Relaxed structures from a DFT study of Al on In's site next to Si on In's site in In2O3 (Ia-3)

They can include metastable forms, forms that only their symmetry keeps from distorting, and reference structures, such as a clean host or a free molecule. Many lattices were held, and may come from another functional. Learned potentials proposed many of the starting structures, and made any amorphous part.

A supercell with the defect (1 Al, 30 In, 48 O and 1 Si atoms, charge +1), relaxed in r2SCAN:
80
Lattice="0 10.157 0 0 0 -10.157 -10.157 0 0" pbc="T T T"
In -5.097 0.008 -10.152
In -2.465 2.137 -10.112
In -10.155 5.027 -10.149
In -5.086 5.098 -10.143
Al -0.217 9.926 -10.052
O -6.509 1.341 -9.203
O -3.623 3.724 -9.195
O -8.746 6.42 -9.163
O -1.456 8.828 -9.229
O -0.818 1.229 -8.896
O -9.161 3.581 -8.875
O -6.143 8.743 -8.863
O -6.418 4.101 -8.751
O -4.12 6.516 -8.815
O -8.976 9.33 -8.806
O -3.725 0.961 -8.723
O -1.335 6.054 -8.723
In -5.072 2.547 -7.958
In 0.001 7.627 -7.951
In -7.344 0.007 -7.655
In -7.946 5.092 -7.628
In -2.879 5.076 -7.615
In -2.192 10.138 -7.607
In -10.152 2.512 -7.322
In -5.11 7.62 -7.291
O -8.822 0.962 -6.51
O -1.317 4.112 -6.52
O -6.42 6.066 -6.491
O -3.756 9.169 -6.508
O -6.062 1.42 -6.394
O -4.109 3.648 -6.417
O -9.163 6.584 -6.362
O -0.937 8.761 -6.39
O -1.457 1.361 -6.099
O -8.737 3.792 -6.091
O -3.651 6.419 -6.048
O -6.559 8.84 -6.041
In -7.65 2.237 -5.106
In -2.526 2.898 -5.081
In -5.075 5.071 -5.09
In -0.002 5.118 -5.066
In -2.528 7.949 -5.074
In -5.082 10.153 -5.082
In -0.007 0.08 -5.045
In -7.592 7.326 -5.012
O -3.681 1.338 -4.093
O -6.498 3.705 -4.097
O -1.394 6.47 -4.065
O -9.278 1.591 -3.922
O -0.969 3.678 -3.726
O -3.734 4.113 -3.657
O -6.036 6.483 -3.738
O -4.099 8.747 -3.721
O -1.297 9.216 -3.66
O -8.813 6.205 -3.6
O -8.427 9.142 -3.584
O -6.523 0.886 -3.54
In -5.05 2.559 -2.863
In -10.156 7.716 -2.739
Si -7.623 0.071 -2.557
In -7.285 5.091 -2.532
In -2.177 5.052 -2.532
In -2.844 10.146 -2.499
In -10.116 2.416 -2.224
In -5.093 7.604 -2.205
O -6.604 9.295 -1.574
O -8.312 1.149 -1.485
O -8.803 4.019 -1.445
O -3.744 6.037 -1.427
O -1.181 0.767 -1.259
O -4.058 1.409 -1.335
O -6.018 3.691 -1.349
O -0.979 6.422 -1.321
O -1.373 3.62 -0.985
O -6.543 6.504 -0.971
O -9.531 8.751 -1.039
O -3.74 8.8 -0.957
In -7.582 2.823 -0.086
In -2.546 7.246 -0.004
In -7.767 8.033 -0.045

A supercell with the defect (1 Al, 30 In, 48 O and 1 Si atoms, charge +1), relaxed in HSE06:
80
Lattice="0 10.157 0 0 0 -10.157 -10.157 0 0" pbc="T T T"
In -5.095 0.014 -10.148
In -2.462 2.136 -10.116
In -10.152 5.027 -10.149
In -5.077 5.097 -10.144
Al -0.227 9.915 -10.049
O -6.51 1.345 -9.198
O -3.615 3.725 -9.187
O -8.744 6.417 -9.154
O -1.466 8.824 -9.22
O -0.827 1.228 -8.892
O -9.153 3.582 -8.876
O -6.143 8.753 -8.86
O -6.408 4.099 -8.753
O -4.114 6.515 -8.816
O -8.974 9.317 -8.796
O -3.726 0.97 -8.724
O -1.33 6.059 -8.724
In -5.07 2.548 -7.954
In -10.155 7.626 -7.947
In -7.346 0.01 -7.652
In -7.94 5.09 -7.629
In -2.871 5.075 -7.616
In -2.198 10.139 -7.606
In -10.149 2.513 -7.324
In -5.108 7.618 -7.293
O -8.827 0.969 -6.511
O -1.313 4.104 -6.523
O -6.412 6.066 -6.492
O -3.761 9.162 -6.508
O -6.071 1.418 -6.392
O -4.101 3.649 -6.416
O -9.156 6.586 -6.36
O -0.945 8.767 -6.392
O -1.467 1.363 -6.104
O -8.733 3.796 -6.095
O -3.646 6.415 -6.056
O -6.564 8.835 -6.043
In -7.657 2.237 -5.101
In -2.526 2.898 -5.08
In -5.07 5.068 -5.09
In -0.001 5.12 -5.07
In -2.527 7.946 -5.076
In -5.084 10.149 -5.085
In -0.024 0.091 -5.049
In -7.586 7.317 -5.017
O -3.691 1.335 -4.087
O -6.496 3.701 -4.091
O -1.388 6.47 -4.067
O -9.298 1.601 -3.935
O -0.977 3.688 -3.731
O -3.733 4.107 -3.657
O -6.037 6.477 -3.739
O -4.096 8.744 -3.725
O -1.298 9.211 -3.661
O -8.809 6.213 -3.599
O -8.432 9.147 -3.57
O -6.526 0.883 -3.543
In -5.05 2.56 -2.862
In 0.001 7.717 -2.736
Si -7.622 0.07 -2.555
In -7.283 5.094 -2.531
In -2.174 5.052 -2.536
In -2.85 10.141 -2.501
In -10.111 2.42 -2.227
In -5.093 7.602 -2.207
O -6.607 9.303 -1.563
O -8.311 1.159 -1.5
O -8.797 4.021 -1.443
O -3.742 6.041 -1.427
O -1.188 0.767 -1.26
O -4.054 1.406 -1.335
O -6.016 3.699 -1.35
O -0.988 6.415 -1.322
O -1.36 3.613 -0.99
O -6.541 6.51 -0.979
O -9.535 8.734 -1.027
O -3.751 8.8 -0.964
In -7.573 2.831 -0.085
In -2.548 7.244 -0.005
In -7.766 8.033 -0.038

A supercell with the defect (1 Al, 30 In, 48 O and 1 Si atoms, charge +1), relaxed in PBEsol:
80
Lattice="0 10.157 0 0 0 -10.157 -10.157 0 0" pbc="T T T"
In -5.081 5.113 -10.152
In -2.474 2.142 -10.112
In -10.15 5.045 -10.144
Al -0.201 9.953 -10.074
O -6.503 1.36 -9.184
O -3.623 3.734 -9.195
O -8.739 6.445 -9.177
O -1.45 8.839 -9.244
O -0.819 1.247 -8.892
O -6.148 8.757 -8.883
O -9.154 3.608 -8.85
O -6.412 4.113 -8.753
O -4.114 6.523 -8.819
O -8.975 9.348 -8.818
O -3.724 0.962 -8.734
O -1.336 6.064 -8.73
In -5.061 2.551 -7.962
In -10.148 7.632 -7.972
In -7.338 0.01 -7.66
In -7.945 5.101 -7.625
In -2.872 5.079 -7.618
In -2.186 10.139 -7.611
In -10.146 2.509 -7.314
In -5.115 7.627 -7.305
O -8.812 0.966 -6.468
O -1.315 4.099 -6.512
O -6.416 6.069 -6.488
O -3.749 9.166 -6.51
O -6.052 1.412 -6.404
O -4.096 3.647 -6.416
O -9.157 6.567 -6.376
O -0.934 8.747 -6.403
O -1.411 1.338 -6.063
O -8.732 3.761 -6.064
O -3.652 6.42 -6.06
O -6.556 8.838 -6.06
In -7.611 2.223 -5.102
In -2.518 2.88 -5.08
In -10.149 5.106 -5.067
In -5.063 5.075 -5.091
In -2.53 7.942 -5.079
In -5.086 10.144 -5.082
In -10.129 0.02 -5.04
In -7.595 7.326 -5.01
O -3.688 1.333 -4.094
O -6.482 3.711 -4.095
O -1.395 6.437 -4.073
O -9.062 1.334 -3.707
O -0.913 3.602 -3.728
O -3.707 4.102 -3.664
O -6.038 6.479 -3.743
O -4.101 8.745 -3.731
O -8.464 9.051 -3.658
O -1.31 9.197 -3.668
O -8.819 6.168 -3.61
O -6.528 0.905 -3.55
In -5.051 2.559 -2.866
In 0.001 7.69 -2.758
Si -7.794 0.171 -2.638
In -2.168 5.039 -2.529
In -7.279 5.096 -2.53
In -2.854 10.145 -2.506
In -10.105 2.414 -2.179
In -5.132 7.639 -2.212
O -6.696 9.345 -1.625
O -6.018 3.7 -1.351
O -8.803 4.039 -1.433
O -3.748 6.055 -1.442
O -1.203 0.783 -1.266
O -8.378 1.163 -1.346
O -4.06 1.418 -1.34
O -0.985 6.425 -1.328
O -9.539 8.778 -1.085
O -1.37 3.632 -0.981
O -6.546 6.518 -0.979
O -3.768 8.815 -0.969
In -7.58 2.843 -0.068
In -7.771 8.074 -0.088
In -5.138 0.03 -0.032
In -2.556 7.261 -0.017

A supercell with the defect (1 Al, 30 In, 48 O and 1 Si atoms, charge +1), relaxed in RPBE:
80
Lattice="0 10.157 0 0 0 -10.157 -10.157 0 0" pbc="T T T"
In -5.086 5.114 -10.152
In -2.473 2.14 -10.106
In -10.15 5.044 -10.144
Al -0.19 9.965 -10.082
O -1.451 8.854 -9.259
O -6.513 1.355 -9.184
O -3.613 3.741 -9.202
O -8.726 6.443 -9.184
O -0.798 1.258 -8.908
O -9.158 3.599 -8.856
O -6.147 8.741 -8.89
O -4.117 6.535 -8.826
O -8.98 9.368 -8.82
O -3.728 0.955 -8.723
O -6.411 4.115 -8.742
O -1.328 6.065 -8.72
In -5.062 2.552 -7.963
In -10.142 7.641 -7.979
In -7.338 0.009 -7.661
In -7.946 5.104 -7.625
In -2.873 5.082 -7.621
In -2.179 10.136 -7.614
In -10.147 2.508 -7.314
In -5.118 7.63 -7.306
O -8.815 0.962 -6.471
O -1.309 4.103 -6.526
O -6.414 6.069 -6.495
O -3.755 9.172 -6.523
O -6.046 1.424 -6.396
O -4.1 3.637 -6.411
O -9.162 6.585 -6.37
O -0.925 8.737 -6.398
O -1.418 1.329 -6.059
O -8.724 3.769 -6.06
O -3.643 6.416 -6.058
O -6.572 8.849 -6.055
In -7.611 2.225 -5.101
In -2.518 2.878 -5.082
In -10.15 5.106 -5.068
In -5.066 5.077 -5.091
In -2.531 7.943 -5.082
In -5.086 10.144 -5.08
In -10.119 0.014 -5.035
In -7.603 7.334 -5.005
O -3.674 1.327 -4.096
O -6.494 3.719 -4.097
O -1.409 6.429 -4.077
O -9.055 1.338 -3.698
O -0.907 3.584 -3.737
O -3.714 4.105 -3.656
O -6.036 6.491 -3.747
O -4.105 8.735 -3.735
O -8.451 9.053 -3.657
O -1.305 9.201 -3.661
O -8.827 6.162 -3.599
O -6.522 0.906 -3.531
In -5.052 2.557 -2.865
In -0.002 7.688 -2.76
Si -7.79 0.17 -2.631
In -2.17 5.034 -2.528
In -7.282 5.094 -2.529
In -2.851 10.147 -2.504
In -10.114 2.405 -2.177
In -5.135 7.641 -2.209
O -6.685 9.341 -1.633
O -3.756 6.051 -1.455
O -8.814 4.035 -1.448
O -1.195 0.775 -1.274
O -8.385 1.131 -1.322
O -4.061 1.43 -1.332
O -6.019 3.685 -1.342
O -0.981 6.43 -1.325
O -9.545 8.78 -1.088
O -1.384 3.637 -0.978
O -6.559 6.509 -0.973
O -3.758 8.82 -0.965
In -7.592 2.834 -0.069
In -7.774 8.078 -0.095
In -5.14 0.029 -0.033
In -2.553 7.264 -0.02
